Simulation summary

Calculations on the B-on-C substitutional center near the interface of SiO₂ with the polar basal planes of 4H-SiC (1.3 Å inside 4H-SiC from interface 1, SiO₂/4H-SiC on the (0001) Si face) with HISS (remark: one site in one model; one charge is only metastable; includes a wider rearrangement of the stack; the same calculation in HSE06 missed its lab check) yield a thermodynamic charge-state transition energy (+1/0) measured from the valence band top of 4H-SiC of -0.67 eV.